Computed values

compound & symmetry & case & theory & remark & result \\
\hline
BaPdSn₃ & - & (100) thin film, ~10 Å thick, outermost Pd replaced by Au & HISS+SOC & - & calculated E_gap 0.00 eV \\
orthorhombic ordered CuIn₀.₅Al₀.₅O₂ & Pmma & V_O⁰ (next to 2 Al, 1 Cu and 1 In), relative to the pure elements, supercell of 32 atoms & r2SCAN & - & E_form 4.14 eV \\
KCrS2 & P-3m1 & (10-10) surface, 12.4 Å film & PBEsol & - & surface energy σ 0.48 J/m² \\
rhombohedral BiInO₂ & R3̄m & - & PBEsol & - & V/N 16.7 A^3/atom \\
tetragonal As₂FeZr & P4/nmm & Asᵢ⁰, relative to the pure elements, supercell of 32 atoms & r2SCAN & - & E_form 4.74 eV \\
CuTiZrS4 & Imma & neutral Ti vacancy, 28-atom cell, from the pure elements & r2SCAN & - & E_form 3.94 eV \\
GdFeC2 & Amm2 & - & r2SCAN & - & total magnetic moment per atom 2.22 Bohr magnetons per atom \\
In3NP2 & Cm & - & HISS & - & calculated max. energy gap near E_F 0.585 eV; calculated E_gap (HOMO-LUMO) 0.585 eV \\
BaTiO3 & P21/m & Sc substituting for Ba, 1 in 6 & PBEsol & - & net spin magnetisation per cell 1 Bohr magnetons; maximum spin magnetic moment on a single atom 0.277 Bohr magnetons \\
monoclinic Ca₆Li₂N₃NaSe₃ & C2/m & - & r2SCAN & - & crystal density 3.222 g/cc; average nearest-neighbor distance 2.396 Å; cell length a 10.78 Å; lattice parameter b 6.771 Å; cell parameter along the c axis 7.923 Å; angle β between the conventional lattice vectors a and c 97.26 degrees \\
cubic FRb₃Te & Pm3̄m & Sb_Te, site fraction 1/7 & r2SCAN & - & net spin magnetisation per cell 1 Bohr magnetons \\
Au2GaSn2 & Cmc21 & (010) surface, 19.4 Å film & HSE06 & doubtful: it includes the strain energy of another functional's geometry & surface energy σ 0.59 J/m² \\
cubic AuPSr & P2₁3 & - & SevenNet-0 (machine-learned potential) & - & isotropic aggregate V_P 3.202 km s⁻¹; S-wave velocity of the polycrystalline material 1.447 km s⁻¹; θ_D from elastic constants 166.5 K \\
orthorhombic BaZnO₂ (barium zinc oxide) & Cmcm & - & PBEsol & - & formation energy per atom -2.10 eV per atom \\
(110)-oriented half-Heusler RuSbV surface & - & 10.6 Å thick & r2SCAN+rVV10 & - & EA 4.35 eV \\
(100)-oriented tetragonal ordered Mg₀.₂₅Cd₀.₂₅Zn₀.₅O surface & I4̄m2 & 6.6 Å thick & HSE06 & - & calculated E_g^dir 2.922 eV \\
orthorhombic ordered In₀.₄Ga₀.₂Al₀.₄As & Imm2 & - & PET-OMAD-S (machine-learned potential) & - & Voigt–Reuss–Hill shear modulus 29.58 GPa; Hill-averaged Young's modulus 76.35 GPa; Poisson's ratio (Hill) 0.290; empirical Vickers hardness estimate 4.467 GPa; isotropic aggregate V_P 4.540 km s⁻¹; S-wave velocity of the polycrystalline material 2.468 km s⁻¹ \\
(100)-oriented monoclinic InPS₂Se₂ surface & C2 & 11.8 Å thick & LDA & - & VBM depth below vacuum 5.92 eV \\
sillimanite (Al2SiO5) & Pnma & Mn substituting for Al (6-fold site), 1 in 8 & PBEsol & - & net spin magnetisation per cell 4 Bohr magnetons; maximum spin magnetic moment on a single atom 3.330 Bohr magnetons \\
ZrNbCAs & P-3m1 & (11-20) surface, 6.7 Å film & HSE12s & - & mean density of states in a window of roughly ±0.2 eV centred on E_F 0.333 states/eV per atom \\
triclinic KBr₃ (potassium tribromide) & P1̄ & - & r2SCAN & - & V/N 38.1 A^3/atom \\
(100)-oriented monoclinic SnTe₅ surface & P2/m & 16.4 Å thick & r2SCAN & - & calculated E_gap 0.00 eV \\
(100)-oriented monoclinic AlCoCu surface & P2₁/m & 3.8 Å thick & r2SCAN & - & total magnetic moment per atom 0.55 Bohr magnetons per atom \\
BaIrPdO6 & P312 & (11-20) surface, 10.5 Å film & HSE06 & doubtful & calculated E_gap 0.91 eV \\
tetragonal Cd₄FeOSe₄ & I4̄ & - & r2SCAN & - & spin polarisation of the electronic states near the Fermi level -96.77 %; maximum spin magnetic moment on a single atom 3.438 Bohr magnetons \\
tetragonal Mn₄Ti₃V & P4/mmm & - & r2SCAN & - & V/N 12.6 A^3/atom \\
monoclinic CuGe₄La₂Pt & C2 & K_La (next to 4 Cu, 10 Ge and 1 Pt), site fraction 1/8 & AM05 & - & mean density of states in a window of roughly ±0.4 eV centred on E_F 0.365 states/eV per atom \\
tetragonal HfMnPd₁₄ & P4/mmm & V_Pd⁰ (site 1 of 5), 32 atoms per supercell & r2SCAN & - & spin polarisation of the electronic states near the Fermi level -9.08 %; net spin magnetisation per cell 11.33 Bohr magnetons; maximum spin magnetic moment on a single atom 4.150 Bohr magnetons \\
monoclinic ordered Cd₀.₈₇₅Zn₀.₁₂₅Se & Cm & V_Se⁰ (site 8 of 8), relative to the pure elements, supercell of 32 atoms & LDA & doubtful: it includes the strain energy of another functional's geometry & E_form 3.10 eV \\
(110)-oriented tetragonal S₄Sc₅Si surface & I4/m & 11.6 Å thick & r2SCAN & - & mean density of states in a window of roughly ±0.2 eV centred on E_F 0.503 states/eV per atom \\
Y8Ag2Ga & C2/m & - & r2SCAN & - & shortest interatomic distance 2.857 Å \\
orthorhombic Mo₂NbReS₈ & Pmm2 & N_S (next to 1 Mo and 2 Nb), site fraction 1/16 & rVV10 & - & substitution energy E_sub 1.44 eV \\